Calculated properties

Crystal  Space group  Case  Method  Remark  Result
amorphous Al2O3 bearing 7.2 OH groups per square nanometer  -  O atom (bonded to C and Si, and to Al of the surface) of intact adsorbed SiMe3(OEt), at a coverage of 0.90/nm²  r2SCAN on r2SCAN+rVV10 geometries  one small patch, and a learned potential made the glass; the surface is metastable, as it has a lower form  ground-state Bader charge of O -1.42 e; net Bader charge of the core-ionized oxygen atom, core-hole charge included -0.83 e; change in adsorbate Bader electron population from the ground state to the core-hole state (overestimates electron transfer) 0.10
α-quartz SiO2  P3221  Sn on Si's site, charge 0, atom: O with 1 Si at 1.61 Å and 1 Sn at 1.91 Å, 1.9 Å from the defect  r²SCAN  -  ground-state Bader charge of O -1.43 e; change in O Bader charge relative to the perfect crystal 0.19 e